Formula & Symmetry & Case & Functional & Result \\
\hline
CoFe & Cmmm, No. 65 & under uniaxial strain of +1% in the [001] direction & DFT-PBEsol & largest Fe–ligand distance in the first coordination shell 2.421 Å; mean lateral strain ε_lat -0.320 % \\
AlTa & P3m1 & - & DFT-PBEsol & average volume per atom 17.1 Å³/atom \\